At the PET-OMat-S (machine-learned potential) level, MnCrFe$_{4}$Pt$_{2}$Pd$_{4}$ (No. 2) shows a mean atomic volume of 14.2 A^3/atom.
According to HSE, Ca2Ir4Ga3Sn (P-4m2) has a DOS near E$_{F}$ (about ±0.4 eV) of 0.320 states/eV per atom.